| compound | space group | case | functional | density of states N(E) averaged over approximately EF ± 0.4 eV [states/eV per atom] |
|---|---|---|---|---|
| Al3Cu2 | P-3m1, trigonal | Re_Al defect (6-fold site), substituted fraction x = 1/18 | HSE06 | 0.244 |